First-principles data

formula; case; theory; remark; result
an O vacancy in a stack of monoclinic HfO2(001) between TiN(111) electrodes; 8.4 Å from the electrode's outer plane at interface 1, in the monoclinic HfO2, at a site bonded to 3 Hf, 6.3×10¹³ per cm²; LAK; "one site in one model; not checked against measurements"; "formation energy at the electrode's Fermi level (against O2 molecules) 6.67 eV; scavenging energy to move this site's O into the electrode (negative if favourable) (on an inner site of the electrode's N, which is pushed towards the interface or into it) 6.79 eV; scavenging energy to move this site's O into the electrode (negative if favourable) (in a vacancy of N that the electrode already has) 1.97 eV; energy to move this site's O to the nearer interface (negative if favourable) 1.51 eV"
interstitial O in a stack of monoclinic HfO2(010) between W(110) electrodes; 10.2 Å from the electrode's outer plane at interface 2, in the monoclinic HfO2, 9.4×10¹³ per cm²; r2SCAN meta-GGA; "one site in one model; a lone defect's would differ; only one void was searched; not checked against measurements"; formation energy at the electrode's Fermi level (against O2 molecules) -1.65 eV
substitutional F on the O site in the TaC(001)/m-HfO2(001)/TaC(001) metal–insulator–metal stack; 8.9 Å from the electrode's outer plane at interface 1, in the monoclinic HfO2, at a site bonded to 3 Hf, 7.5×10¹³ per cm²; r2SCAN meta-GGA; "one site in one model; not checked against measurements"; formation energy at the electrode's Fermi level (against F2 molecules and O2 molecules) 1.07 eV
O vacancy in a TiN(001)/amorphous ZrO2/TiN(001) stack; 2.3 Å from the electrode's outer plane at interface 2, at a site bonded to 1 Ti + 3 Zr, 8.6×10¹³ per cm²; DFT (PBEsol); "one site in one model; the defect moves or rebonds away from this site; includes a wider rearrangement of the stack; not checked against measurements"; "formation energy at the electrode's Fermi level (against O2 molecules) 5.22 eV; scavenging energy to move this site's O into the electrode (negative if favourable) (between the electrode's inner atoms) 6.77 eV; scavenging energy to move this site's O into the electrode (negative if favourable) (in a vacancy of N that the electrode already has) 0.91 eV; energy to move this site's O to the nearer interface (negative if favourable) 1.01 eV"
interstitial H in a stack of orthorhombic Hf0.5Zr0.5O2 between TiN(111) electrodes; 1.8 Å from the electrode's outer plane at interface 2, 6.3×10¹³ per cm²; r2SCAN meta-GGA; "one site in one model; not checked against measurements"; formation energy at the electrode's Fermi level (against H2 molecules) -0.73 eV
Si on Hf's site in a stack of monoclinic HfO2(001) between TaN(001) electrodes; 2.5 Å from the electrode's outer plane at interface 1, at a site bonded to 1 N + 6 O, 7.5×10¹³ per cm²; HSE06 hybrid DFT; "one site in one model; includes a wider rearrangement of the stack; a hybrid's energy for a metal is a doubtful reference; not checked against measurements"; formation energy at the electrode's Fermi level (against Si and hcp Hf) 3.51 eV
Ti vacancy in a stack of amorphous HfO2 between Ti3AlC(001) electrodes; in the electrode's outer plane at interface 1, at a site bonded to 4 Al + 1 C + 1 O, 7.2×10¹³ per cm²; DFT (PBEsol); "one site in one model; includes a wider rearrangement of the stack; not checked against measurements"; formation energy at the electrode's Fermi level (against hcp Ti) 2.92 eV
C on O's site in a stack of orthorhombic Hf0.5Zr0.5O2 between W(001) electrodes; in the electrode's outer plane at interface 1, at a site bonded to 2 Hf + 1 W, 7.5×10¹³ per cm²; r2SCAN meta-GGA; "one site in one model; the defect moves or rebonds away from this site; not checked against measurements"; formation energy at the electrode's Fermi level (against graphite and O2 molecules) 4.00 eV
H_i in the Mo(110)/a-SiO2/Mo(110) stack with 1.8 excess O per nm²; 1.0 Å from the electrode's outer plane at interface 1, 8.9×10¹³ per cm²; LAK; "one site in one model; not checked against measurements"; formation energy at the electrode's Fermi level (against H2 molecules) -0.69 eV
interstitial N in a stack of amorphous Al2O3 between TiN(001) electrodes with 5.2 more O per nm²; 1.0 Å from the electrode's outer plane at interface 1, 8.6×10¹³ per cm²; LAK; "one site in one model; includes another atom's leaving its site; not checked against measurements"; formation energy at the electrode's Fermi level (against N2 molecules) 1.51 eV
H interstitial in an W(110)/amorphous Al2O3/W(110) stack; 1.1 Å from the electrode's outer plane at interface 1, 8.8×10¹³ per cm²; r2SCAN meta-GGA; "one site in one model; not checked against measurements"; formation energy at the electrode's Fermi level (against H2 molecules) -0.76 eV
interstitial O in a stack of amorphous Al2O3 between Mo(110) electrodes with 6.2 more O per nm²; 3.5 Å from the electrode's outer plane at interface 1, in the amorphous Al2O3, 8.9×10¹³ per cm²; r2SCAN meta-GGA; "one site in one model; the defect moves or rebonds away from this site; only one void was searched; not checked against measurements"; formation energy at the electrode's Fermi level (against O2 molecules) -4.77 eV
H_i in an m-HfO2(010) stack with Mo(110) electrodes on both sides; 10.2 Å from the electrode's outer plane at interface 1, in the monoclinic HfO2, 9.4×10¹³ per cm²; LAK; "one site in one model; only one void was searched; not checked against measurements"; formation energy at the electrode's Fermi level (against H2 molecules) 1.34 eV
O_i in an m-HfO2(010) stack with Pt(111) electrodes on both sides; 1.9 Å from the electrode's outer plane at interface 2, 9.4×10¹³ per cm²; r2SCAN meta-GGA; "one site in one model; not checked against measurements"; formation energy at the electrode's Fermi level (against O2 molecules) -2.73 eV
Si site occupied by La in a stack of amorphous SiO2 between two Ru(0001) contacts with an extra 1.1 O per nm²; 9.6 Å from the electrode's outer plane at interface 1, in the amorphous SiO2, at a site bonded to 4 O, 10.5×10¹³ per cm²; r2SCAN meta-GGA; "one site in one model; a lone defect's would differ; not checked against measurements"; formation energy at the electrode's Fermi level (against double hcp La and Si) 1.62 eV
F on O's site in a stack of amorphous HfO2 and amorphous SiO2 between TiN(001) electrodes with 1.7 more O per nm²; 11.0 Å from the electrode's outer plane at interface 1 (with the amorphous HfO2) and 1.2 Å from the boundary between the oxides, in the amorphous HfO2, at a site bonded to 3 Hf, 8.6×10¹³ per cm²; LAK; "one site in one model; includes a wider rearrangement of the stack; a lone defect's would differ; not checked against measurements"; formation energy at the electrode's Fermi level (against F2 molecules and O2 molecules) 0.96 eV